Computed values

At the PBE level, Ta2WSi6 (C222) (remark: without LO-TO splitting) shows a highest zone-center phonon frequency of 418 cm-1.